DFT results

* Hf6C5 in R-3m, neutral Hf vacancy (site 2 of 3), 33-atom cell: DFT-r2SCAN mean outward NN displacement Δr around the defect 0.126 Å, maximum change in position of a host atom 0.740 Å
* MgZnSe2 in Cm, neutral Se vacancy (site 5 of 8), 32-atom cell, from the pure elements: optB86b-vdW (remark: doubtful: it includes the strain energy of another functional's geometry) formation enthalpy 3.39 eV
* SnAl3V12 in No. 202: DFT-r2SCAN atomic volume 14.1 Å^3/atom
* CuAuSn in I4/mmm, (100) surface, 8.2 Å film: r2SCAN+SOC surface energy σ 0.89 J m-2